DFT results

compound; space group; case; method; computed lowest direct bandgap [eV]
Cd3HgSe4; Pmc21; (110) surface, 11.3 Å film; GGA-PBEsol; 1.080